Simulation summary

Within RPBE//r2SCAN+rVV10, the etch step (*O)SiF3 + H2(g) → *OH + SiHF3(g) (H2 breaking the last Si-O back bond; once the site has reacted with 2 HF) on (101) surface of α-cristobalite SiO2 with a single-silanol density of 4.9 nm⁻² (in-plane cell area of 1.63 nm²) (remark: not checked against measurements) is found to have an adsorption energy before reaction (negative if bound) of 0.11 eV, a reaction energy (from the separated reactants to the separated products) of 0.64 eV, a reaction energy (from the separated reactants to the adsorbed products, before desorption) of 0.89 eV and a desorption energy of the gaseous product of -0.25 eV.